1. hafnium(IV) silicate (HfSiO4) in No. 141, Pd replacing Si (Pd_Si): HSE06 d_NN(Pd–O) at q = +1 1.81 angstrom, distance of the Pd atom from the lattice site, charge +1 0.02 angstrom, d_NN(Pd–O) at q = 0 1.83 angstrom, distance of the Pd atom from the lattice site, charge 0 0.08 angstrom, d_NN(Pd–O) at q = -1 1.87 angstrom, distance of the Pd atom from the lattice site, charge -1 0.47 angstrom